| Crystal | Space group | System | Method | Remark | (+/2+) CTL above the VBM [eV] | (+/2+) CTL below the CBM [eV] | (0/+) CTL above the VBM [eV] | (0/+) CTL below the CBM [eV] | (2-/0) CTL above the VBM [eV] | (2-/0) CTL below the CBM [eV] |
|---|---|---|---|---|---|---|---|---|---|---|
| Ba8In8O19 | Cm | O vacancy, site 4b at 0.22 0.11 0.26 | HSE06 | further charges may be stable | 0.37 | 2.14 | 0.90 | 1.61 | 2.46 | 0.05 |